Computed values

monoclinic Cl<sub>7</sub>In<sub>3</sub>Np in Cm by r2SCAN+rVV10 -> magnitude of the Np spin magnetic moment with spin-orbit coupling 2.75 μ_B, net spin moment with SOC 2.88 μB per formula unit